Calculated properties

[PBE0-D3(BJ)] gaseous Mo(CO)5(CNMe), CNMe: methyl isocyanide: μ = 6.18 D, highest occupied molecular orbital (HOMO) energy = -6.44 eV, theoretical HOMO-LUMO separation = 5.15 eV, ZPE correction to the electronic energy = 233.9 kJ/mol, S°(298 K) = 532 J/(mol K), strongest infrared absorption peak, harmonic wavenumber = 2072 1/cm
[scalar-relativistic r²SCAN] free pair of neutral cobalt and lanthanum atoms, lowest-lying state found, taken as positive with the positive pole at La: dipole moment at a separation of 0.7 Å = 2.72 D, dipole moment at a separation of 0.8 Å = 0.41 D, dipole moment at a separation of 0.9 Å = 1.31 D, dipole moment at a separation of 1 Å = 2.82 D, dipole moment at a separation of 1.1 Å = 3.78 D, dipole moment at a separation of 1.2 Å = 4.13 D
[PBE0-D3(BJ)] gaseous ZrMe(NMe2)3: μ = 1.52 D, highest occupied molecular orbital (HOMO) energy = -6.00 eV, theoretical HOMO-LUMO separation = 5.67 eV, ZPE correction to the electronic energy = 729.2 kJ/mol, S°(298 K) = 570 J/(mol K), strongest infrared absorption peak, harmonic wavenumber = 2968 1/cm
[scalar-relativistic r²SCAN] free pair of neutral tungsten and osmium atoms, lowest-lying state found, taken as positive with the positive pole at Os: dipole moment at a separation of 1 Å = -1.42 D, dipole moment at a separation of 1.1 Å = -1.45 D, dipole moment at a separation of 1.2 Å = -1.06 D, dipole moment at a separation of 1.3 Å = -0.80 D, dipole moment at a separation of 1.4 Å = -0.66 D, dipole moment at a separation of 1.5 Å = -0.65 D
[ωB97X-D3(BJ)] gaseous Nb(CH3)Cl4: molecular dipole moment = 1.37 D
[scalar-relativistic r²SCAN] free pair of neutral nickel and xenon atoms, lowest-lying state found, taken as positive with the positive pole at Xe: dipole moment at a separation of 2.2 Å = 2.95 D, dipole moment at a separation of 2.4 Å = 2.79 D, dipole moment at a separation of 2.6 Å = 2.54 D, dipole moment at a separation of 2.8 Å = 2.21 D
[scalar-relativistic r²SCAN] an isolated pair of neutral He and Rb atoms, lowest electronic state found, positive if the Rb end is positive: dipole moment at a separation of 0.07 Å = 0.93 D, dipole moment at a separation of 0.1 Å = 0.87 D, dipole moment at a separation of 0.125 Å = 0.71 D, dipole moment at a separation of 0.15 Å = 0.57 D, dipole moment at a separation of 0.2 Å = 0.56 D, dipole moment at a separation of 0.25 Å = 0.71 D
[PBE0-D3(BJ)] gaseous Si(SiH3)F3: μ = 2.15 D, highest occupied molecular orbital (HOMO) energy = -9.40 eV, theoretical HOMO-LUMO separation = 8.98 eV, ZPE correction to the electronic energy = 89.8 kJ/mol, S°(298 K) = 339 J/(mol K), strongest infrared absorption peak, harmonic wavenumber = 958 1/cm
[ωB97M-V without VV10//ωB97X-D3(BJ)] gaseous TaO(NH2)3, name: triamidooxotantalum: molecular dipole moment = 3.89 D
[ωB97M-V without VV10//ωB97X-D3(BJ)] gaseous Ir(CO)2(NO), name: dicarbonyl(nitrosyl)iridium: molecular dipole moment = 0.53 D
[ωB97X-D3(BJ)] gaseous Rh(SiH2Cl)CpCl: molecular dipole moment = 5.64 D
[ωB97M-V without VV10//ωB97X-D3(BJ)] gaseous SiMe3(CH2tBu), name: trimethyl(neopentyl)silane: molecular dipole moment = 0.06 D